DFT-PBE run on PdAu2Cu5 (P4/mmm, no. 123) finished: elastic stiffness coefficient c33 = 168.8 GPa, elastic stiffness coefficient c44 = 70.51 GPa, polycrystalline Poisson's ratio ν (Hill average) = 0.352